Within r2SCAN, FeCoTlAs2 (No. 129) is found to have a net magnetic moment μ of 0.00 Bohr magnetons per atom. LiV3O6 (No. 148) was studied in r2SCAN, where its net magnetic moment μ equals 0.40 Bohr magnetons per atom.